| Compound | Theory | Remark | Result |
|---|---|---|---|
| Cd(0001)/baddeleyite-type HfO2(−111) interface | r²SCAN+rVV10 | this method failed a lab check: a work of adhesion's change between two substrates | work of separation W_sep 0.62 J/m2; work of adhesion (limited to the metal's work of cohesion) 0.62 J/m2; contact angle (CA) 69 degrees |
| RhBi/CdS(000-1) metal-semiconductor junction | r²SCAN with HSE06 band edges | this method failed its lab check | n-type barrier height -0.04 eV; p-type barrier height 2.20 eV |
| I-42d CuInSe2(110) on F-43m CuBr(110) | r²SCAN+rVV10 | - | ideal work of separation 0.66 J/m2; shortest interfacial contact distance 2.31 Å; interface dipole potential step -0.10 eV |
| SiGe3 channel with an amorphous Al0.9Ge0.1O1.55 dielectric | dielectric-dependent PBE0 | a learned potential made the glass; this method failed its lab check | calculated band gap of the dielectric 7.010 eV |
| Si channel with an amorphous Ta2O5 dielectric | DFT (r2SCAN) | a learned potential made the glass; this method failed its lab check | gate insulator density ρ_ins 6.855 g/cm^3; high-frequency dielectric constant of the insulator 3.909 |
| YGa/6H-SiC(000-1) metal-semiconductor junction | DFT (r2SCAN) | - | γ_int 1.52 J/m2 |
| TiAl/CdSe(000-1) metal-semiconductor junction | DFT (r2SCAN) | - | γ_int -0.08 J/m2 |
| Ce(001)/YF3(010) interface | r²SCAN+rVV10 with HSE06 band edges | - | n-type barrier height 2.51 eV |
| LaScO3/LaInO3 interface on PbZrO3(001) | a dielectric-dependent hybrid with spin–orbit coupling | this method failed a lab check: barrier for electrons | conduction band offset Ec(LaInO3) − Ec(LaScO3) -1.180 eV |
| NiAl(110)/Li-terminated LiAlO2(101) interface | r²SCAN+rVV10 with HSE06 band edges | - | n-type barrier height 2.61 eV |
| amorphous Hf0.6P0.4O2.2 on Si | DFT (r2SCAN) | a learned potential made the glass; this method failed its lab check | gate insulator density ρ_ins 5.440 g/cm^3; high-frequency dielectric constant of the insulator 2.967 |
| Rh3Te2/Si(100) metal-semiconductor junction | r²SCAN with HSE06 band edges | this method failed its lab check | n-type barrier height 0.58 eV; p-type barrier height 0.54 eV |